DFT results

Calculations on GaAl2P2As (No. 119) with HSE06 hybrid DFT yield a calculated band gap E_g of 2.21 eV.
With r2SCAN meta-GGA, we obtain for Ag2HgGeS3Se (No. 8) a calculated band gap E_g of 0.43 eV.
With HSE06+D3, we obtain for Sr2SCl2 (P-3m1) (on the lattice of Ca2SCl2) a calculated band gap E_g of 4.45 eV.
With HSE06 hybrid DFT, we obtain for zirconium niobium carbide (ZrNb3C4) (No. 221) a calculated band gap E_g of 0.00 eV.
With vdW-DF3-opt2, we obtain for Ba2TeH2 (No. 164) (at 8 GPa) a calculated band gap E_g of 1.16 eV.
With r2SCAN meta-GGA, we obtain for WCu6Sn (P4/mmm) (on the lattice of WRh6Sn) a calculated band gap E_g of 0.00 eV.
Calculations on CsRbNaAlH6 (F-43m) with r²SCANh yield a calculated band gap E_g of 3.40 eV.
With r²SCAN0, we obtain for tin zinc selenide (SnZnSe2) (No. 160) a calculated band gap E_g of 1.62 eV.
Calculations on Sr3Ca2Bi2O2 (P-4m2) with HSE06 hybrid DFT yield a calculated band gap E_g of 1.20 eV.
Calculations on barium gold indium germanide (BaAuInGe2) (No. 119) (on the lattice of BaAuAgGe2) with HSE06 hybrid DFT yield a calculated band gap E_g of 0.00 eV.
With HSE06 hybrid DFT, we obtain for indium bismuth sulfide (InBiS4) (No. 13) a calculated band gap E_g of 0.54 eV.
Calculations on SrNiTeO6 (No. 149) with r²SCAN+rVV10 yield a calculated band gap E_g of 1.71 eV.
With DD-RSH-CAM, we obtain for barium yttrium silver selenide (BaYAgSe3) (No. 63) a calculated band gap E_g of 2.56 eV.
Calculations on MoPt (Pmma) with AM05 yield a calculated band gap E_g of 0.00 eV.
With mBEEF, we obtain for the Ti-Al compound TiAl5 (No. 12) a calculated band gap E_g of 0.00 eV.
Calculations on Ba2CaS3 (P-3m1) with HSE06 hybrid DFT yield a calculated band gap E_g of 3.08 eV.